amorphous Y0.6Dy0.4O1.5 on 4H-SiC; r2SCAN meta-GGA (remark: a learned potential made the glass); density of the dielectric 6.194 g/cc; ε_∞ of the gate dielectric 3.771